Computed values

Q: What does r2SCAN give for GaZn16Mg2 (R3m)?
A: The unscreened Drude plasma frequency ħω_p is 5.74 eV, the lowest bare plasma energy over all polarisations is 5.59 eV, the energy of the lowest plasmon mode is 12.09 eV, the plasmonic figure of merit −ε′/ε″ at 633 nm is 0.81, the total solar absorptance of an opaque surface is 19 % and the T_vis of a 10 nm film is 10 %.

Q: What does r2SCAN give for long-period superstructure ε-SnCu3?
A: The unscreened Drude plasma frequency ħω_p is 6.57 eV, the lowest bare plasma energy over all polarisations is 6.12 eV, the energy of the lowest plasmon mode is 15.05 eV, the total solar absorptance of an opaque surface is 30 %, the T_vis of a 10 nm film is 21 % and the spectral width of the indefinite-permittivity range is 0.00 eV.

Task: estimate the r2SCAN result for NbVCr (Imma).
Answer: unscreened Drude plasma frequency ħω_p 4.04 eV, lowest bare plasma energy over all polarisations 3.82 eV, energy of the lowest plasmon mode 10.24 eV, total solar absorptance of an opaque surface 38 %, T_vis of a 10 nm film 10 % and spectral width of the indefinite-permittivity range 0.00 eV

Q: What does r2SCAN give for GaIr2LaSi (P4/nmm)?
A: The unscreened Drude plasma frequency ħω_p is 4.11 eV, the lowest bare plasma energy over all polarisations is 3.28 eV, the energy of the lowest plasmon mode is 16.15 eV, the total solar absorptance of an opaque surface is 46 %, the T_vis of a 10 nm film is 25 % and the spectral width of the indefinite-permittivity range is 0.00 eV.

As measured, Pt (fcc, Fm-3m) has a plasma energy of 5.15 eV (optical).
Task: estimate the r2SCAN result for platinum (P63/mmc).
Answer: unscreened Drude plasma frequency ħω_p 7.08 eV, lowest bare plasma energy over all polarisations 5.00 eV, plasmonic figure of merit −ε′/ε″ at 633 nm 1.2, total solar absorptance of an opaque surface 19 %, T_vis of a 10 nm film 19 % and spectral width of the indefinite-permittivity range 0.00 eV

Task: estimate the r2SCAN result for Sc5MgPt4 (P4/mmm).
Answer: unscreened Drude plasma frequency ħω_p 5.24 eV, lowest bare plasma energy over all polarisations 3.21 eV, energy of the lowest plasmon mode 12.21 eV, plasmonic figure of merit −ε′/ε″ at 633 nm 0.57, total solar absorptance of an opaque surface 38 % and T_vis of a 10 nm film 45 %

Task: estimate the r2SCAN result for Nb2TaB4 (Immm).
Answer: unscreened Drude plasma frequency ħω_p 5.92 eV, lowest bare plasma energy over all polarisations 5.57 eV, energy of the lowest plasmon mode 23.52 eV, plasmonic figure of merit −ε′/ε″ at 633 nm 0.01, total solar absorptance of an opaque surface 39 % and T_vis of a 10 nm film 25 %

Q: What does r2SCAN give for Zn2Pd2Ca3As4 (P-3m1)?
A: The unscreened Drude plasma frequency ħω_p is 3.57 eV, the lowest bare plasma energy over all polarisations is 0.63 eV, the energy of the lowest plasmon mode is 1.52 eV, the width of the transparent window on the high-energy side of the plasmon is 0.00 eV, the total solar absorptance of an opaque surface is 60 % and the T_vis of a 10 nm film is 43 %.